transition-state theory on rev-vdW-DF2//r²SCAN+rVV10 gives the reaction [C2F3O2]* + Ru(EtCp)2 → EtCp* + [C2F3O2]Ru(EtCp)* (Ru(EtCp)2 = bis(ethylcyclopentadienyl)ruthenium) at a full inhibitor layer of CF3COOH (bound by CF3COOH → C2O2F3* + ½ H2; 6.3 per nm²), less one molecule per cell, on bare Ru(0001) (1.57 nm² cell, gas at 10 Pa) (remark: not checked against measurements; from a constrained structure, not a true saddle; with estimated vibrations) a decadic logarithm of the rate coefficient in s⁻¹ for reaction out of the adsorbed state at 250 °C of -42.7.

transition-state theory on rev-vdW-DF2//r²SCAN+rVV10 gives the reaction N-[C3H7Cl2Si]* + MoCl5 → N-MoCl4* + [C3H7Cl2Si]Cl at a full inhibitor layer of trichloro(propyl)silane (bound by Si(nPr)Cl3 + H* → SiC3H7Cl2* + HCl; 2.6 per nm²), less one molecule per cell, on amorphous Si$_3$N$_4$ with surface densities of 4.3 NH$_2$ and 4.3 NH per nm² (supercell area 1.16 nm², p$_{gas}$ = 10 Pa) (remark: not checked against measurements; from a constrained structure, not a true saddle; its edge-sharing tetrahedra may be unusually reactive; one patch of a glass that a learned potential made; the slab has a lower form; with estimated vibrations) a decadic logarithm of the rate coefficient in s⁻¹ for reaction out of the adsorbed state at 400 °C of -4.2.

transition-state theory on rev-vdW-DF2//r²SCAN+rVV10 predicts that the reaction O-H* + Hf(MeCp)2Me(OMe) → O-Hf(MeCp)2Me* + MeOH (Hf(MeCp)2Me(OMe) = methoxo(methyl)bis(methylcyclopentadienyl)hafnium) at a full inhibitor layer of (dimethylamino)trimethylsilane (bound by SiMe3(NMe2) + H* → SiC3H9* + C2H7N; 2.5 per nm²), less one molecule per cell, on non-crystalline HfO$_2$ with 6.7 surface OH groups per square nanometer (supercell area 1.19 nm², p$_{gas}$ = 10 Pa) (remark: not checked against measurements; one patch of a glass that a learned potential made; with estimated vibrations) has a decadic logarithm of the rate coefficient in s⁻¹ for reaction out of the adsorbed state at 250 °C of -5.8.

transition-state theory on HSE06-D3(BJ)//r²SCAN+rVV10 gives the reaction [C2H3O2]* + Hf(MeCp)2Me(OMe) → Me* + [C2H3O2]Hf(MeCp)2(OMe) (Hf(MeCp)2Me(OMe) = methoxo(methyl)bis(methylcyclopentadienyl)hafnium) at a full inhibitor layer of acetic acid (bound by AcOH + OH* → C2H3O2* + H2O; 3.4 per nm²), less one molecule per cell, on amorphous SiO2 with 4.1 OH per nm² (1.45 nm² cell, gas at 10 Pa) (remark: not checked against measurements; an unconfirmed saddle; one patch of a glass that a learned potential made; the slab has a lower form; with estimated vibrations) a decadic logarithm of the rate coefficient in s⁻¹ for reaction out of the adsorbed state at 250 °C of -8.1.